First-principles data

According to SevenNet-l3i5 (machine-learned potential), a neutral P vacancy in CdSiAsP (I212121) (32-atom cell, from the pure elements) has a formation energy of 2.0 eV.
According to mBEEF, a neutral lanthanum monovacancy (V_La) (next to 2 P, 1 Sb and 3 Te) in La8SbP3Te4 (R-3m, No. 166) (32-atom host supercell, chemical potentials taken from the elemental phases) (remark: doubtful: it includes the strain energy of another functional's geometry) has a formation energy of 3.0 eV.
According to MS-PBEl, a neutral native gallium interstitial (Ga_i) in In2Ga5As5Sb2 (Cm, No. 8) (42-atom host supercell, chemical potentials taken from the elemental phases) (remark: doubtful: it includes the strain energy of another functional's geometry) has a formation energy of 1.9 eV.
According to HSE06 hybrid DFT, neutral boron in an interstitial position (B_i) in tantalum niobium carbide (Ta5NbC6) (P-3m1, No. 164) (48-atom host supercell, chemical potentials taken from the elemental phases) (remark: doubtful: it includes the strain energy of another functional's geometry) has a formation energy of 3.5 eV.
At the r2SCAN meta-GGA level, a neutral rubidium monovacancy (V_Rb) in rubidium chromium iodide (RbCrI3) (P-1, No. 2) (30-atom host supercell, chemical potentials taken from the elemental phases) (remark: doubtful: it includes the strain energy of another functional's geometry) shows a formation energy of 2.6 eV.
According to r2SCAN+D3(BJ), a neutral nitrogen monovacancy (V_N) in ThNAt (P4/nmm, No. 129) (24-atom host supercell, chemical potentials taken from the elemental phases) has a formation energy of 5.2 eV.
According to PET-OMAD-S (machine-learned potential), a neutral gallium monovacancy (V_Ga) (8-fold site) in intermetallic Sc5PdGa4 (P4/mmm, No. 123) (40-atom host supercell, chemical potentials taken from the elemental phases) has a formation energy of 1.5 eV.
According to r2SCAN meta-GGA, a neutral Zn vacancy in FeZn2Al6 (P-62m) (27-atom cell, from the pure elements) has a formation energy of 1.1 eV.
According to r2SCAN+rVV10+SOC, a neutral Li interstitial in SrHfP2 (R3m) (28-atom cell, from the pure elements) (remark: doubtful: it includes the strain energy of another functional's geometry) has a formation energy of -0.5 eV.
According to r2SCAN meta-GGA, a neutral selenium monovacancy (V_Se) (next to 1 Cd, 1 Mg and 2 Zn) in magnesium cadmium zinc selenide (MgCdZnSe3) (Cm, No. 8) (36-atom host supercell, chemical potentials taken from the elemental phases) has a formation energy of 3.6 eV.
According to HSE06 hybrid DFT, a neutral tellurium-on-selenium antisite (Te_Se) (site 2 of 2) in Cd4SSe2Te (Pma2, No. 28) (32-atom host supercell, chemical potentials taken from the elemental phases) has a formation energy of 0.4 eV.
According to PET-OMat-S (machine-learned potential), a neutral nickel-on-copper antisite (Ni_Cu) (next to 8 Al, 3 Cu and 3 Ni) in intermetallic CoNi2Cu3Al6 (Cmmm, No. 65) (24-atom host supercell, chemical potentials taken from the elemental phases) has a formation energy of -0.9 eV.
According to HSE06 hybrid DFT, a neutral boron monovacancy (V_B) in yttrium platinum boride (YPt6B2) (P6/mmm, No. 191) (54-atom host supercell, chemical potentials taken from the elemental phases) (remark: doubtful: it includes the strain energy of another functional's geometry) has a formation energy of 1.7 eV.
At the r2SCAN+D3(BJ)-ATM level, neutral nitrogen in an interstitial position (N_i) in intermetallic Ca3Pd2 (P4/mbm, No. 127) (30-site supercell, μ_Pd at the Pd-rich limit) shows a formation energy of -1.7 eV.
At the r2SCAN+rVV10 level, a neutral potassium monovacancy (V_K) in potassium lithium antimonide (K2LiSb) (Cmcm, No. 63) (32-atom host supercell, chemical potentials taken from the elemental phases) (remark: doubtful: it includes the strain energy of another functional's geometry) shows a formation energy of 2.0 eV.
According to r2SCAN meta-GGA, a neutral N interstitial in In6GaAlN8 (Pm) (32-atom cell, from the pure elements) has a formation energy of 2.5 eV.
According to DFT (PBEsol), a neutral tin-on-silicon antisite (Sn_Si) (site 5 of 5) in tin silicide (SnSi11) (C222, No. 21) (24-site supercell, μ_Sn at the Sn-rich limit) has a formation energy of 0.7 eV.
At the DFT (PBEsol) level, neutral hydrogen in an interstitial position (H_i) in intermetallic Nb6Mo5Mn (Immm, No. 71) (24-atom host supercell, chemical potentials taken from the elemental phases) shows a formation energy of -0.2 eV.
According to HSE06+D3(BJ), a neutral Zr interstitial in Zr2Br5Cl (Amm2) (32-atom cell, from the pure elements) (remark: doubtful: it includes the strain energy of another functional's geometry) has a formation energy of 2.4 eV.
According to r2SCAN meta-GGA, a neutral tantalum-on-molybdenum antisite (Ta_Mo) (site 2 of 4) in intermetallic TaMo3 (P4/mmm, No. 123) (32-site supercell, μ_Mo at the Mo-rich limit) has a formation energy of -0.1 eV.
At the DFT (PBEsol) level, a neutral platinum-on-palladium antisite (Pt_Pd) (5-fold site) in intermetallic Ca2PtPd3Al4 (P-4m2, No. 115) (30-atom host supercell, chemical potentials taken from the elemental phases) shows a formation energy of -0.7 eV.
According to HSE06 hybrid DFT, neutral hydrogen in an interstitial position (H_i) in Pb7Se4Te3 (Immm, No. 71) (28-atom host supercell, chemical potentials taken from the elemental phases) (remark: doubtful: it includes the strain energy of another functional's geometry) has a formation energy of 1.5 eV.
According to r2SCAN meta-GGA, a neutral yttrium monovacancy (V_Y) (next to 12 Mg and 4 Y) in intermetallic CaMg8Y3 (P3m1, No. 156) (36-atom host supercell, chemical potentials taken from the elemental phases) has a formation energy of 2.1 eV.
At the DFT (PBEsol) level, a neutral tantalum-on-molybdenum antisite (Ta_Mo) (site 1 of 5) in intermetallic Ta3Mo5 (R3m, No. 160) (32-site supercell, μ_Ta at the Ta-rich limit) shows a formation energy of -0.5 eV.